| Formula | Space group | Functional | Net magnetic moment [μB/atom] |
|---|---|---|---|
| ordered In₀.₅Al₀.₅O | R-3m, #166 | r2SCAN | 0.00 |